First-principles data

CaBe₂Ge₂ [P4/nmm, tetragonal]; r²SCAN; energy of the highest-frequency phonon mode 68 meV
CaNiCu [Imma, orthorhombic]; r²SCAN; energy of the highest-frequency phonon mode 31 meV
Hf2V3Ir [R-3m]; PBEsol + spin-orbit coupling; energy of the highest-frequency phonon mode 45 meV
ordered Ga₀.₇₅Al₀.₂₅N [Cm, monoclinic], hole-type charge carriers; PBEsol on HSE06 bands + spin-orbit coupling; energy of the highest-frequency phonon mode 99 meV
CaMg₅Ga₂ [Immm, orthorhombic]; r²SCAN; energy of the highest-frequency phonon mode 38 meV
HoRhGe₂ [Immm, orthorhombic]; r²SCAN; energy of the highest-frequency phonon mode 34 meV
Sc5MgZn6 [Immm]; r²SCAN; energy of the highest-frequency phonon mode 32 meV
pyrite-type PtBi2 [Pa-3]; r²SCAN; energy of the highest-frequency phonon mode 18 meV
ScPtIn [P-62m, hexagonal]; PBEsol + spin-orbit coupling; energy of the highest-frequency phonon mode 29 meV
Co3SnGe2 [P6/mmm]; PBEsol + spin-orbit coupling; energy of the highest-frequency phonon mode 44 meV
Sc₂Ti₂N₃ [C2/m, monoclinic]; r²SCAN; energy of the highest-frequency phonon mode 77 meV
LiNbO3-type ZnSnO3 [R3c], holes; PBEsol on HSE06 bands + spin-orbit coupling (remark: At their thermal speed the carriers would travel less than 0.5 nm between collisions, so transport in bands, which the calculation assumes, doesn't hold); energy of the highest-frequency phonon mode 87 meV
Ni3N [P6322]; r²SCAN; energy of the highest-frequency phonon mode 78 meV
BaRhCuZn [R3m, rhombohedral]; r²SCAN; energy of the highest-frequency phonon mode 30 meV
rock-salt YSb [Fm-3m, cubic]; PBEsol + spin-orbit coupling; energy of the highest-frequency phonon mode 23 meV
CaScPt₂ [P4/mmm, tetragonal]; PBEsol + spin-orbit coupling; energy of the highest-frequency phonon mode 36 meV
cubic Laves phase CaPd₂; r²SCAN; energy of the highest-frequency phonon mode 31 meV
YNiAl [P-62m, hexagonal]; r²SCAN; energy of the highest-frequency phonon mode 38 meV
ordered W₀.₇₅Mo₀.₂₅ [Immm, orthorhombic]; r²SCAN; energy of the highest-frequency phonon mode 33 meV
Ta5Se2 [I4/mmm]; r²SCAN; energy of the highest-frequency phonon mode 26 meV
CaIr₂Ge₂ [I4/mmm, tetragonal]; r²SCAN; energy of the highest-frequency phonon mode 38 meV
W [Pm-3n]; PBEsol + spin-orbit coupling; energy of the highest-frequency phonon mode 32 meV
Mg₄RuIrGe₂ [P-6m2, hexagonal]; r²SCAN; energy of the highest-frequency phonon mode 41 meV
L21 DyCu₂In; r²SCAN; energy of the highest-frequency phonon mode 21 meV